Calculated properties

monoclinic hafnium oxide, V_O–Zr_Hf complex, charge +1, spin 1/2, on the O site with 3 Hf at a mean 2.08 Å, about C1 symmetry, nucleus: Hf with 7 O at 2.05 to 2.25 Å, 3.4 Å from the atom with the most spin
functional: DD-PBE0 on HSE06 geometries
net spin within the atom's Voronoi cell: 0.004 electrons

HfSiO4 in I41/amd, Ti on Hf's site next to a vacancy of Si, charge -1, spin 1/2, about C2v symmetry, nucleus: Si with 4 O at 1.62 to 1.64 Å, 4.28 Å from the atom with the most spin, mean of 2 alike
functional: HSE06 hybrid DFT
net spin within the atom's Voronoi cell: 0.000 electrons

silicon (Si), Mnᵢ–Ga_Si complex, charge 0, spin 2, about Cs symmetry, nucleus: Si with 3 Si at 2.35 to 2.39 Å, 1 Ga at 2.47 Å and 1 Mn at 2.70 Å, 2.7 Å from the atom with the most spin, mean of 2 alike
functional: DD-PBE0 on HSE06 geometries
net spin within the atom's Voronoi cell: 0.046 electrons

monoclinic zirconia, Pd_Zr, charge +1, spin 1/2, about C1 symmetry, nucleus: Zr with 7 O at 2.04 to 2.30 Å, 4.78 Å from the atom with the most spin
functional: PBEsol on HSE06 geometries
remark: a lower, rearranged state exists
net spin within the atom's Voronoi cell: 0.000 electrons

4H-silicon carbide, Os_Si, 4H polytype, charge +1, spin 1/2, on the quasi-cubic site of Si, about Cs symmetry, nucleus: Si with 4 C at 1.87 to 1.91 Å, 3.11 Å from the atom with the most spin, mean of 4 alike
functional: DD-PBE0 on HSE06 geometries
net spin within the atom's Voronoi cell: 0.018 electrons

rutile tin dioxide in No. 136, Zn_Sn, charge +1, spin 3/2, about Cs symmetry, nucleus: Sn with 6 O at 2.01 to 2.15 Å, 2.15 Å from the atom with the most spin, mean of 2 alike
functional: PBEsol on HSE06 geometries
remark: a lower, rearranged state exists; not a gapped ground state in this method
net spin within the atom's Voronoi cell: -0.006 electrons

wurtzite AlN in P63mc, Ru on Al's site, charge -1, spin 1, about C3v symmetry, nucleus: Al with 4 N at 1.85 to 1.92 Å, 2.92 Å from the atom with the most spin, mean of 3 alike
functional: r2SCAN on HSE06 geometries
remark: the ground state is unsure
net spin within the atom's Voronoi cell: 0.001 electrons

ordered Hf₀.₅Zr₀.₅O₂ in No. 7, C_O–C_O complex, polar orthorhombic phase, Hf and Zr in alternate (001) planes, charge -1, spin 1/2, on the O site with 2 Hf and 2 Zr at a mean 2.19 Å and the O site with 2 Hf and 2 Zr at a mean 2.19 Å, about C1 symmetry, nucleus: Zr with 6 O at 2.04 to 2.76 Å and 2 C at 2.17 to 2.21 Å, 2.21 Å from the atom with the most spin
functional: HSE06 hybrid DFT
remark: this charge is never the stable one
net spin within the atom's Voronoi cell: 0.013 electrons
d-projected spin magnetization within the atom's PAW sphere: 0.007 electrons